Calculated properties

Calculations on AlSiS3 (R-3) with HSE06, on the structure from optB86b-vdW yield an electronic contribution to the relative permittivity at the HSE06 level of 5.77.